{"compound": "bare (0001) surface of α-quartz SiO2, capped by siloxane (Si–O–Si) bridges", "system": "etch step (*O)2SiF2 + HCl(g) → (*O)SiClF2 + *OH (HCl breaking the Si-O back bond; once the site has reacted with 2 HF), periodic slab with a lateral area of 1.44 nm²", "method": "HSE06-D3(BJ)//r2SCAN+rVV10", "remark": "r2SCAN+rVV10 missed its lab check on barriers", "intrinsic activation barrier (referenced to the adsorbed reactants) [eV]": 1.28, "E_TS (relative to separated reactants) [eV]": 1.04, "ΔE‡_rev [eV]": 0.81, "overall energy barrier (largest rise from any state to a later one) [eV]": 1.28}